First-principles data

At the HSE06 hybrid DFT level, interstitial H near the interface of orthorhombic Hf0.5Zr0.5O2(100) on amorphous Al2O3 (2.5 Å into the amorphous Al2O3 from interface 2, bonded to 1 O at charge +1, bonded to 2 Al at charge -1, Fermi level at the VBM of orthorhombic Hf0.5Zr0.5O2, against H2 molecules) (remark: one site in one model; not checked against measurements) shows an E^f (q = +1) of -3.36 eV, an E^f (q = 0) of 2.71 eV and an E^f (q = -1) of 4.53 eV.